DFT results

Calculations on TlY2RbSe4 (space group #187) with LDA yield a calculated band gap E_g of 1.60 eV. With PBEsol, we obtain for Sn2CdPbSe4 (space group #10) (remark: without LO-TO splitting) a highest phonon wavenumber at q = 0 (without LO–TO splitting) of 152 1/cm. With r2SCAN+D3(BJ), we obtain for CuS2C2O6F6 (space group #2) (-0.5% uniaxial deformation along [010]) a largest on-site spin moment of 0.743 μB, an E_strain of 0.157 meV/atom and a uniaxial tensile stress (negative in compression) of -0.176 GPa. With HSE03, we obtain for Sr10N4SeS3 (space group #1) (-1% equibiaxial strain in (010)) a calculated smallest direct gap of 1.565 eV, a reciprocal of the direction-averaged inverse hole effective mass of 1.912 m₀, an E_strain of 1.718 meV/atom and a mean in-plane stress σ_∥ (positive = tensile) of -1.098 GPa. Calculations on PbZrHf2O8 (space group #111) with mBEEF yield an onset of the high-absorption region (α ≥ 10/μm) of 3.288 eV, a R(589 nm) of 17.23 %, an optical constant n at 589 nm of 2.419, an Im(ñ) at 589 nm of 0.000, an optical constant n at 193 nm of 2.583 and an Im(ñ) at 193 nm of 0.846. Calculations on thortveitite-type In2Ge2O7 (space group C2/m) (-3.6% biaxial strain in the (100) plane, other dimensions held) with HSE06 yield a calculated smallest direct gap of 4.418 eV, an E_strain of 37.35 meV/atom and a mean in-plane stress σ_∥ (positive = tensile) of -13.12 GPa. In experiments on unstrained In2Ge2O7 (C2/m), the band gap is 4.43 eV. With r2SCAN0, we obtain for GaAlS3 (space group #160) a calculated smallest direct gap of 3.057 eV. Calculations on Cd2Hg3S2Te3 (space group Cm) with PET-OMAD-S+D3(BJ) (machine-learned potential) yield an enthalpy of formation of -0.23 eV per atom.